Computed values

## reaction SF5(g) → SF4(g) + F(g)
B2GP-PLYP-D3(BJ)//ωB97X-D3(BJ) results
remark: not checked against measurements
bond dissociation energy at 0 K: 1.61 eV

## cleavage of the SiF–OH bond in gas-phase SiF(OH)
ωB97M-V//ωB97X-D3(BJ) results
remark: not checked against measurements
bond dissociation energy at 0 K: 5.56 eV

## cleavage of the TeO2–OH bond in gas-phase TeO2(OH)
CCSD(T)//ωB97X-D3(BJ) results
remark: not checked against measurements
bond dissociation energy at 0 K: 1.41 eV

## the gas-phase dissociation AlCl(AsH3) → Al(AsH3) + Cl
PBE0-D3(BJ)//ωB97X-D3(BJ) results
remark: not checked against measurements
bond dissociation energy at 0 K: 4.90 eV

## gas-phase dissociation C7F8 → C7F7 (SMILES F[C](F)c1c(F)c(F)c(F)c(F)c1F) + F, parent molecule: octafluorotoluene
r2SCAN-D4//ωB97X-D3(BJ) results
remark: not checked against measurements
bond dissociation energy at 0 K: 4.82 eV

## gas-phase dissociation Hf(MeCp)2Me(OMe) → Hf(MeCp)Me(OMe) + MeCp
r2SCAN-D4//ωB97X-D3(BJ) results
remark: not checked against measurements
bond dissociation energy at 0 K: 3.83 eV

## gas-phase dissociation Rh(acac)(cod) → Rh(cod) + acac, acac: acetylacetonato, cod: 1,5-cyclooctadiene
ωB97M-V//ωB97X-D3(BJ) results
remark: not checked against measurements
bond dissociation energy at 0 K: 4.28 eV

## gas-phase dissociation AlCpH → AlH + Cp
CCSD(T)//ωB97X-D3(BJ) results
remark: not checked against measurements
bond dissociation energy at 0 K: 2.08 eV

## the gas-phase dissociation HfMeCl3 → HfCl3 + CH3
CCSD(T)//ωB97X-D3(BJ) results
remark: not checked against measurements
bond dissociation energy at 0 K: 3.34 eV

## gas-phase dissociation SiEt → Si + C2H5
PBE0-D3(BJ)//ωB97X-D3(BJ) results
remark: not checked against measurements
bond dissociation energy at 0 K: 2.77 eV

## cleavage of the SeH–NH2 bond in gas-phase SeH(NH2)
CCSD(T)//ωB97X-D3(BJ) results
remark: not checked against measurements
bond dissociation energy at 0 K: 2.32 eV

## reaction GaHF(g) → GaH(g) + F(g)
CCSD(T)//ωB97X-D3(BJ) results
remark: not checked against measurements
bond dissociation energy at 0 K: 4.00 eV